| formula | space group | case | method | remark | result |
|---|---|---|---|---|---|
| In2Ti2O7 | No. 12 | Al at the Ti position | r2SCAN with HSE06 band edges | - | ZPL position for electron capture by a center of charge 0 3.64 eV; structural relaxation energy after a defect of charge 0 captures an electron 1.10 eV; ⟨ħω⟩ (e⁻ capture, initial q = 0) 54 meV; lower bound on the Huang–Rhys factor S for electron capture in charge state 0 20.2; classical barrier for electron capture by multiphonon emission at a center of charge 0 1.48 eV; emission peak energy for radiative electron capture in charge state 0 2.54 eV |
| MgCN2 | No. 194 | Mg interstitial | r2SCAN with HSE06 band edges | - | ZPL position for electron capture by a center of charge +2 2.91 eV; structural relaxation energy after a defect of charge +2 captures an electron 1.31 eV; ⟨ħω⟩ (e⁻ capture, initial q = +2) 71 meV; lower bound on the Huang–Rhys factor S for electron capture in charge state +2 18.4; classical barrier for electron capture by multiphonon emission at a center of charge +2 0.49 eV; emission peak energy for radiative electron capture in charge state +2 1.60 eV |
| BaBPO5 | No. 154 | vacant B site | r2SCAN with HSE06 band edges | - | ZPL position for electron capture by a center of charge -2 4.41 eV; structural relaxation energy after a defect of charge -2 captures an electron 1.34 eV; ⟨ħω⟩ (e⁻ capture, initial q = -2) 96 meV; classical barrier for electron capture by multiphonon emission at a center of charge -2 1.77 eV; emission peak energy for radiative electron capture in charge state -2 3.08 eV; emission linewidth at 300 K for electron capture by the -2 charge state 0.86 eV |
| MoTe2 | No. 187 | Nd at the Mo position, 1a site at (0, 0, 0) | r2SCAN+rVV10 with HSE06 band edges | further charges may be stable | ZPL position for electron capture by a center of charge 0 0.82 eV; structural relaxation energy after a defect of charge 0 captures an electron 0.09 eV; emission peak energy for radiative electron capture in charge state 0 0.73 eV; emission linewidth at 300 K for electron capture by the 0 charge state 0.16 eV |
| β-Ca2SiO4 | No. 14 | Al at the Si position | r2SCAN with HSE06 band edges | - | ZPL position for electron capture by a center of charge 0 5.19 eV; structural relaxation energy after a defect of charge 0 captures an electron 1.55 eV; ⟨ħω⟩ (e⁻ capture, initial q = 0) 67 meV; lower bound on the Huang–Rhys factor S for electron capture in charge state 0 23.3; classical barrier for electron capture by multiphonon emission at a center of charge 0 2.13 eV; emission peak energy for radiative electron capture in charge state 0 3.63 eV |
| BaSi2O2N2 | No. 60 | N antisite on the Si site | r2SCAN with HSE06 band edges | - | zero-phonon transition energy for hole capture by the q = -2 defect 3.34 eV; Franck–Condon shift for hole capture at charge -2 1.21 eV; mean phonon energy of the q → q + 1 hole-capture transition with q = -2 95 meV; lower bound on the HR factor for hole capture at charge -2 12.7; classical energy barrier for hole capture by multiphonon emission at charge -2 0.93 eV; peak emission energy Eem for hole capture at charge -2 (if radiative) 2.13 eV |
| SrZr4(AsO4)6 | No. 148 | Si at the As position | r2SCAN with HSE06 band edges | further charges may be stable | ZPL position for electron capture by a center of charge 0 4.94 eV; structural relaxation energy after a defect of charge 0 captures an electron 1.14 eV; ⟨ħω⟩ (e⁻ capture, initial q = 0) 70 meV; lower bound on the Huang–Rhys factor S for electron capture in charge state 0 16.1; classical barrier for electron capture by multiphonon emission at a center of charge 0 3.18 eV; emission peak energy for radiative electron capture in charge state 0 3.80 eV |
| ordered MoSe1.5S0.5 | No. 156 | vacant Mo site, Wyck. 1b, frac. coords. 1/3 2/3 0.49 | r2SCAN+rVV10 with HSE06 band edges | - | ZPL position for electron capture by a center of charge 0 0.68 eV; structural relaxation energy after a defect of charge 0 captures an electron 0.10 eV; ⟨ħω⟩ (e⁻ capture, initial q = 0) 19 meV; lower bound on the Huang–Rhys factor S for electron capture in charge state 0 5.2; classical barrier for electron capture by multiphonon emission at a center of charge 0 0.88 eV; emission peak energy for radiative electron capture in charge state 0 0.59 eV |
| ZnSe | - | Se interstitial | hybrid DFT (HSE06) | - | ZPL position for electron capture by a center of charge +1 1.92 eV; structural relaxation energy after a defect of charge +1 captures an electron 0.31 eV; ⟨ħω⟩ (e⁻ capture, initial q = +1) 24 meV; lower bound on the Huang–Rhys factor S for electron capture in charge state +1 13.2; classical barrier for electron capture by multiphonon emission at a center of charge +1 2.05 eV; emission peak energy for radiative electron capture in charge state +1 1.61 eV |
| orthorhombic FeS2 | - | F at the S position | r2SCAN with HSE06 band edges | - | zero-phonon transition energy for hole capture by the q = -1 defect 1.39 eV; Franck–Condon shift for hole capture at charge -1 0.22 eV; mean phonon energy of the q → q + 1 hole-capture transition with q = -1 39 meV; lower bound on the HR factor for hole capture at charge -1 5.6; classical energy barrier for hole capture by multiphonon emission at charge -1 1.56 eV; peak emission energy Eem for hole capture at charge -1 (if radiative) 1.17 eV |
| HgZn2Se3 | Cc | Se on Zn's site, site 4a at 0.0 0.42 0.0 | r2SCAN+rVV10 with HSE06 band edges | - | ZPL position for electron capture by a center of charge +1 0.90 eV; structural relaxation energy after a defect of charge +1 captures an electron 0.40 eV; ⟨ħω⟩ (e⁻ capture, initial q = +1) 20 meV; lower bound on the Huang–Rhys factor S for electron capture in charge state +1 20.1; classical barrier for electron capture by multiphonon emission at a center of charge +1 0.16 eV; emission peak energy for radiative electron capture in charge state +1 0.50 eV |
| Si2(CN2)N2 | No. 41 | Si interstitial | r2SCAN with HSE06 band edges | further charges may be stable | zero-phonon transition energy for hole capture by the q = -1 defect 3.24 eV; Franck–Condon shift for hole capture at charge -1 0.94 eV; peak emission energy Eem for hole capture at charge -1 (if radiative) 2.30 eV; photoluminescence linewidth at 300 K for recombination of a valence-band hole with the defect in charge state -1 0.67 eV |
| ordered In0.5Al0.5Sb | No. 122 | O at the Sb position | r2SCAN+rVV10 with HSE06 band edges | further charges may be stable | ZPL position for electron capture by a center of charge +1 0.71 eV; structural relaxation energy after a defect of charge +1 captures an electron 0.51 eV; ⟨ħω⟩ (e⁻ capture, initial q = +1) 13 meV; lower bound on the Huang–Rhys factor S for electron capture in charge state +1 39.7; classical barrier for electron capture by multiphonon emission at a center of charge +1 0.02 eV |
| KMgP3O9 | P-6c2 | N on O's site, site 6k at 0.43 0.28 0.25 | r2SCAN with HSE06 band edges | further charges may be stable | ZPL position for electron capture by a center of charge 0 4.50 eV; structural relaxation energy after a defect of charge 0 captures an electron 1.19 eV; ⟨ħω⟩ (e⁻ capture, initial q = 0) 97 meV; lower bound on the Huang–Rhys factor S for electron capture in charge state 0 12.2; classical barrier for electron capture by multiphonon emission at a center of charge 0 2.32 eV; emission peak energy for radiative electron capture in charge state 0 3.32 eV |
| C6H4CsNO3 | P21/c | H vacancy, site 4e at 0.43 0.12 0.7 | r2SCAN+rVV10 with HSE06 band edges | - | ZPL position for electron capture by a center of charge +1 2.80 eV; structural relaxation energy after a defect of charge +1 captures an electron 1.67 eV; emission peak energy for radiative electron capture in charge state +1 1.13 eV; emission linewidth at 300 K for electron capture by the +1 charge state 0.90 eV |
| Bi3GaS6 | No. 36 | Pm at the Bi position, site 8b, x/a = 0.19, y/b = 0.4, z/c = 0.07 | r2SCAN+rVV10 with HSE06 band edges | further charges may be stable; Its formation energy is below zero at every Fermi level, so either the crystal takes up this defect in bulk, or a competing phase that would limit it isn't listed | ZPL position for electron capture by a center of charge +3 1.77 eV; structural relaxation energy after a defect of charge +3 captures an electron 0.41 eV; ⟨ħω⟩ (e⁻ capture, initial q = +3) 36 meV; lower bound on the Huang–Rhys factor S for electron capture in charge state +3 11.4; classical barrier for electron capture by multiphonon emission at a center of charge +3 1.12 eV; emission peak energy for radiative electron capture in charge state +3 1.36 eV |
| Ba2Mg3F10 | No. 12 | vacant Ba site, 4i site at (0.11, 0, 0.72) | r2SCAN with HSE06 band edges | further charges may be stable | ZPL position for electron capture by a center of charge -1 6.51 eV; structural relaxation energy after a defect of charge -1 captures an electron 1.89 eV; ⟨ħω⟩ (e⁻ capture, initial q = -1) 41 meV; lower bound on the Huang–Rhys factor S for electron capture in charge state -1 46.3; classical barrier for electron capture by multiphonon emission at a center of charge -1 2.82 eV; emission peak energy for radiative electron capture in charge state -1 4.62 eV |
| ordered ZnGe0.5Si0.5N2 | No. 4 | vacant Zn site, 2a site at (0.08, 0, 0.37) | r2SCAN with HSE06 band edges | further charges may be stable | ZPL position for electron capture by a center of charge -1 2.45 eV; structural relaxation energy after a defect of charge -1 captures an electron 0.68 eV; ⟨ħω⟩ (e⁻ capture, initial q = -1) 73 meV; lower bound on the Huang–Rhys factor S for electron capture in charge state -1 9.3; classical barrier for electron capture by multiphonon emission at a center of charge -1 1.16 eV; emission peak energy for radiative electron capture in charge state -1 1.77 eV |
| YMgAlSe4 | Imma | Be on Al's site | r2SCAN+rVV10 with HSE06 band edges | - | ZPL position for electron capture by a center of charge 0 1.05 eV; structural relaxation energy after a defect of charge 0 captures an electron 0.46 eV; ⟨ħω⟩ (e⁻ capture, initial q = 0) 29 meV; lower bound on the Huang–Rhys factor S for electron capture in charge state 0 16.0; classical barrier for electron capture by multiphonon emission at a center of charge 0 0.18 eV; emission peak energy for radiative electron capture in charge state 0 0.58 eV |
| Sr2PO3N | No. 62 | Er at the Sr position, 4c (0.01, 0.25, 0.2) | r2SCAN with HSE06 band edges | further charges may be stable | zero-phonon transition energy for hole capture by the q = 0 defect 4.41 eV; Franck–Condon shift for hole capture at charge 0 1.17 eV; mean phonon energy of the q → q + 1 hole-capture transition with q = 0 55 meV; lower bound on the HR factor for hole capture at charge 0 21.2; classical energy barrier for hole capture by multiphonon emission at charge 0 2.22 eV; peak emission energy Eem for hole capture at charge 0 (if radiative) 3.23 eV |
| Ca2HfO4 | No. 55 | Al at the Hf position | r2SCAN with HSE06 band edges | - | ZPL position for electron capture by a center of charge 0 4.21 eV; structural relaxation energy after a defect of charge 0 captures an electron 1.45 eV; ⟨ħω⟩ (e⁻ capture, initial q = 0) 57 meV; lower bound on the Huang–Rhys factor S for electron capture in charge state 0 25.5; classical barrier for electron capture by multiphonon emission at a center of charge 0 1.31 eV; emission peak energy for radiative electron capture in charge state 0 2.76 eV |
| CsTaB2O6 | No. 31 | Ti at the Ta position | r2SCAN with HSE06 band edges | further charges may be stable | ZPL position for electron capture by a center of charge 0 3.57 eV; structural relaxation energy after a defect of charge 0 captures an electron 1.55 eV; ⟨ħω⟩ (e⁻ capture, initial q = 0) 71 meV; lower bound on the Huang–Rhys factor S for electron capture in charge state 0 22.0; classical barrier for electron capture by multiphonon emission at a center of charge 0 0.65 eV; emission peak energy for radiative electron capture in charge state 0 2.01 eV |
| Ca2Al2Sn2O9 | No. 60 | vacant Ca site | r2SCAN with HSE06 band edges | - | ZPL position for electron capture by a center of charge -1 2.76 eV; structural relaxation energy after a defect of charge -1 captures an electron 1.22 eV; ⟨ħω⟩ (e⁻ capture, initial q = -1) 63 meV; lower bound on the Huang–Rhys factor S for electron capture in charge state -1 19.2; classical barrier for electron capture by multiphonon emission at a center of charge -1 0.48 eV; emission peak energy for radiative electron capture in charge state -1 1.54 eV |
| half-Heusler TaCoSn | No. 216 | vacant Co site | r2SCAN with HSE06 band edges | - | ZPL position for electron capture by a center of charge +2 1.21 eV; structural relaxation energy after a defect of charge +2 captures an electron 0.05 eV; emission peak energy for radiative electron capture in charge state +2 1.16 eV; emission linewidth at 300 K for electron capture by the +2 charge state 0.12 eV |